First-principles data

## Ba<sub>6</sub>Pd<sub>2</sub>Zn [P-31m], (11-20) slab, 3.9 Å film
DFT-PBEsol results
work function: 2.32 eV

## LaYRh<sub>4</sub>Si<sub>4</sub> [P4/mmm], neutral Y vacancy, 40-atom cell
DFT-PBEsol results
density of states within about 0.4 eV of the Fermi level: 0.455 states/eV per atom